Calculated properties

r2SCAN+rVV10 gives a surface O atom (bonded to H and Si, and to Al of the adsorbate; donating an H bond to O; level with the adsorbate-free surface's top heavy atom) beside intact adsorbed AlMe2Cl on α-quartz-type SiO2(10-10) with a vicinal silanol density of 7.6 per nm² (areal coverage of 0.76 per square nanometer) an oxygen–hydrogen bond length of 1.02 angstrom, an oxygen–silicon bond length of 1.65 angstrom, a substrate–adsorbate bond distance d(O–Al) of 1.92 angstrom and a hydrogen-bond distance from the donated H to the O acceptor of 1.52 angstrom.

PBEsol ΔSCF on r2SCAN+rVV10 geometries predicts that an F atom (bonded to C, and to Hf of the surface) of intact adsorbed CHF3 on a-HfO2 (6.7 F/nm²) (areal coverage of 0.84 per square nanometer) (remark: not checked against measurements; one small patch, and a learned potential made the glass; the surface is metastable, as it has a lower form) has a F 1s core-level shift (CLS) from the line of F bound to C in gas-phase CHF3 of -0.43 eV.

collision-limit rate theory on ωB97M-V//ωB97X-D3(BJ) gives the gas-phase ligand exchange NbI5 + Al(CH3)2Cl → NbClI4 + Al(CH3)2I (remark: not checked against measurements; no saddle was found, and the real rate may be far lower; one step's saddle wasn't found in DFT) an upper-bound log₁₀[k∞(100 °C)/(cm³ molec⁻¹ s⁻¹)] of -9.8, an upper-bound log₁₀[k∞(200 °C)/(cm³ molec⁻¹ s⁻¹)] of -9.7, an upper-bound log₁₀[k∞(300 °C)/(cm³ molec⁻¹ s⁻¹)] of -9.7 and an upper-bound log₁₀[k∞(400 °C)/(cm³ molec⁻¹ s⁻¹)] of -9.6.

RPBE//rev-vdW-DF2 predicts that loss of one I atom from adsorbed SiI3N(CH3)2 to the surface, forming SiI2N(CH3)2* and I*, on Si-terminated Mo5Si3(110) (remark: no saddle was found on the path; the reactant is unbound in this method, so this means little) has a peak energy of the proposed reaction pathway with respect to the adsorbed reactant of 0.05 eV.

ωB97M-V//ωB97X-D3(BJ) predicts that the gas-phase dissociation Fe(chd)(CO)3⁺ → Fe(chd)(CO)2⁺ + CO (chd: 1,3-cyclohexadiene) (remark: not checked against measurements; far from the other functionals; the double hybrid and the other functionals disagree) has a D(0 K) of 0.75 eV.

harmonic transition-state theory on r2SCAN+rVV10//rev-vdW-DF2 predicts that the step RuCl2(CO)3* + H* → RuCl(CO)3* + HCl* on Ru(0001) with a preadsorbed H coverage of 9.8 nm⁻² (in-plane cell area 1.02 nm²) (remark: the same calculation in rev-vdW-DF2 missed its lab check on clean surfaces' barriers; the barrier may be too high, as the path starts above the reactants' lowest state; the barrier may be too low, as DFT didn't follow the whole path; DFT didn't follow the whole path; may be too fast, as any rise to the separated fragments isn't counted) has a log10 of the forward rate constant in site⁻¹ s⁻¹ at 200 °C and unit coverages of -3.9, a log10 of the forward rate constant in site⁻¹ s⁻¹ at 300 °C and unit coverages of -0.9 and a log10 of the forward rate constant in site⁻¹ s⁻¹ at 400 °C and unit coverages of 1.2.

HSE06 ΔSCF on r2SCAN geometries predicts that an O atom (neighbours Zn at 1.89 Å (which has 4 O), Ga at 1.90 Å (5 O), Ga at 1.99 Å (3 O); 3.13 Å from the defect) at an O vacancy holding one H (charge -1; as H on metal; the missing O was bonded to 2 Ga and 1 Zn; nearest metals Ga at 1.5 Å, Ga at 1.6 Å, Zn at 2.0 Å, Ga at 3.5 Å and Zn at 3.5 Å) in amorphous oxide with a metal composition of In:Ga:Zn = 1:3:2 (remark: not checked against measurements; a learned potential made the glass; metals trap two of the electrons, and in HSE06 such forms are almost never as stable as charge +1; without the cell's charged background, about 0.2 eV higher per unit of positive charge) has an O 1s core-level binding energy shift relative to the O average in the defect-free film of -0.81 eV.

DFT (r2SCAN) predicts that a nearest-neighbor Cl_C–Ga_Si pair in 4H-silicon carbide in P63mc (4H polytype, charge +2, on the C site with 4 Si at 1.89 Å and the Si site with 4 C at 1.89 to 1.90 Å, atom: C with 3 Si at 1.85 to 1.87 Å and 1 Ga at 1.93 Å, 1.9 Å from the defect) has a ground-state Bader charge of C of -2.50 e and a change in C Bader charge relative to the perfect crystal of 0.27 e.